According to DFT-r2SCAN, ZrRh2Pd (space group P4/mmm, #123) has a density of electronic states g(E) within roughly 0.2 eV on either side of the Fermi level of 0.931 states/eV per atom, an average electron speed at the Fermi level of 3.799 10⁵ m/s, a Drude plasma energy ħω_p averaged over directions of 5.433 eV, a bare in-plane plasma frequency ω_p,ab of 5.501 eV, an unscreened plasma frequency along c of 5.294 eV and a directionally averaged resistivity–mean free path product of 7.980 10⁻¹⁶ Ω m².

According to PET-OMat-S (machine-learned potential), In3SbTe2 (space group P-3m1) has an atomic volume of 30.4 Å³/atom.

According to DFT-r2SCAN, Ba4Li3AgP4 (space group Imm2, #44) has an a of 4.510 angstrom, a lattice parameter b of 17.57 angstrom, a c-axis lattice parameter of 7.808 angstrom, a density of 4.303 g/cm3 and an average nearest-neighbor distance ⟨d_NN⟩ of 2.861 angstrom.

At the DFT-r2SCAN level, rhombohedral GeTe ([1-100] axis strained uniaxially by -0.5%) shows an E_strain of 0.148 meV/atom and a longitudinal stress in uniaxial tension (+) or compression (−) of -0.335 GPa.